{"compound": "hydroxylated (-111) surface of monoclinic HfO2 with terminal and bridging OH coverages of 2.3 and 2.3 nm⁻², respectively", "system": "bis(ethylcyclopentadienyl)ruthenium adsorbed on a full inhibitor layer of (dimethylamino)trimethylsilane (bound by SiMe3(NMe2) + H* → SiC3H9* + C2H7N; 3.1 per nm²), cell footprint 1.31 nm²", "method": "r2SCAN+rVV10", "remark": "crowded by its periodic images", "shortest distance from the molecule's H to an inhibitor's C [Å]": 2.60, "height of the precursor's Ru above the undisturbed layer's top heavy atom [Å]": 2.5, "net Bader charge of the adsorbed molecule [e]": 0.01}
{"compound": "clean TiN(100)", "system": "reaction [C2H5O]* + Mo(CO)6 → [C2H5O]Mo(CO)5* + CO at a full inhibitor layer of ethanol (bound by EtOH → C2H5O* + ½ H2; 6.7 per nm²), surface cell area 1.78 nm², p = 10 Pa", "method": "transition-state theory on r2SCAN+rVV10", "remark": "not checked against measurements; from a constrained structure, not a true saddle; its electronic state is in doubt; with estimated vibrations", "log10 of the prefactor of the reaction from the adsorbed state in s⁻¹ (250 °C)": 10.6, "log10 of the rate constant of the reaction from the adsorbed state in s⁻¹ (250 °C)": -28.4}
{"compound": "amorphous SiO2 with 4.1 OH per nm², carrying the product of O-H* + CoCp(CO)2 → O-Co(CO)2* + CpH", "system": "reaction Co(CO)2* + H2 → Co(CO)(H2)* + CO, 1.45 nm² cell, gas at 10 Pa", "method": "transition-state theory on optB88-vdW//r2SCAN+rVV10", "remark": "not checked against measurements; a lower path may exist; no saddle was found; one patch of a glass that a learned potential made; the precursor's own reaction is doubtful; the slab has a lower form", "log10 of the net rate per site in s⁻¹, ignoring competing reactions (150 °C)": -11.6, "log10 of the net rate per site in s⁻¹, ignoring competing reactions (250 °C)": -8.3, "log10 of the net rate per site in s⁻¹, ignoring competing reactions (350 °C)": -6.2, "log10 of the net rate per site in s⁻¹, ignoring competing reactions (450 °C)": -4.6}